Calculated properties

Task: estimate the r2SCAN+rVV10 result for La6GeS5 in C2/m.
Answer: single-crystal elastic constant C11 137 GPa, single-crystal elastic constant C12 43.2 GPa, single-crystal elastic constant C13 61.7 GPa, single-crystal elastic constant C22 137 GPa, single-crystal elastic constant C23 62.1 GPa and single-crystal elastic constant C33 118 GPa

Q: What does r2SCAN give for Ca2Ni4IrSb3 in P-4m2?
A: The single-crystal elastic constant C11 is 149 GPa, the single-crystal elastic constant C12 is 52.5 GPa, the single-crystal elastic constant C13 is 95.3 GPa, the single-crystal elastic constant C33 is 157 GPa and the single-crystal elastic constant C66 is 27.4 GPa.

Q: What does r2SCAN+rVV10 give for C20H16N2O2 in P-1?
A: The single-crystal elastic constant C45 is -1.0 GPa, the single-crystal elastic constant C46 is 6.9 GPa and the single-crystal elastic constant C56 is -5.8 GPa.

Q: What does r2SCAN give for LaNiCuGa5 in Imm2?
A: The single-crystal elastic constant C44 is 34.3 GPa, the single-crystal elastic constant C55 is 38.9 GPa and the single-crystal elastic constant C66 is 66.0 GPa.

Task: estimate the r2SCAN result for Hf6MnAl2 in P-62m.
Answer: single-crystal elastic constant C11 187 GPa, single-crystal elastic constant C12 63.5 GPa, single-crystal elastic constant C13 79.9 GPa, single-crystal elastic constant C33 134 GPa and single-crystal elastic constant C44 75.9 GPa

Q: What does r2SCAN give for Pd6PtZn in Fm-3m?
A: The single-crystal elastic constant C11 is 232 GPa, the single-crystal elastic constant C12 is 173 GPa and the single-crystal elastic constant C44 is 78.0 GPa.

Task: estimate the r2SCAN result for Sc5CS5 in C2/m.
Answer: single-crystal elastic constant C44 53.6 GPa, single-crystal elastic constant C55 75.6 GPa, single-crystal elastic constant C66 60.8 GPa, single-crystal elastic constant C15 -16.2 GPa, single-crystal elastic constant C25 3.2 GPa and single-crystal elastic constant C35 7.2 GPa

Q: What does r2SCAN give for cubic Laves phase PrOs2?
A: The single-crystal elastic constant C11 is 210 GPa, the single-crystal elastic constant C12 is 202 GPa and the single-crystal elastic constant C44 is 30.7 GPa.